First-principles data

compound; symmetry; case; functional; remark; result
tetragonal GaMg₄Ba₅; P4/mmm, No. 123; (101) surface, 8.1 Å film; PET-OMAD-S (machine-learned potential); -; γ_surf 0.3 J/m2
orthorhombic Sn₃ScMg₂; Cmmm, No. 65; (010) surface, 7.1 Å film; r2SCAN; doubtful; work function 4.0 eV